Computed values

HfFe5S6 (space group P-31m, #162) | optPBE-vdW (remark: not the ground state; doubtful: the cell and its end members may not have kept one structure) | energy of mixing ΔE_mix (reference states: HfS and FeS, both in space group P63/mmc) -34.96 meV/atom